Calculated properties

Task: estimate the r2SCAN+rVV10 result for a (100)-oriented surface of monoclinic chromium titanium telluride (Cr2TiTe4) (C2/m) (a half layer of Ti termination above Te).
Answer: magnetization integrated within the sphere around each topmost Ti atom 1.45 Bohr magnetons and magnetization integrated within the sphere around each topmost Cr atom 3.33 Bohr magnetons

Task: estimate the r2SCAN result for the C36 HfZn2(10-10) surface (a half layer of Zn termination above Hf2Zn3).
Answer: magnetization integrated within the sphere around each topmost Hf atom 0.55 Bohr magnetons